compound	space group	method	result
Hg1 Mg3 Se2 Te2	R3m	PET-OMat-S+D3(BJ) (machine-learned potential)	formation energy per atom -0.8 eV per atom
yttrium cobalt germanide YCo₂Ge₂	I4/mmm	PBEsol	average volume per atom 15 Å³/atom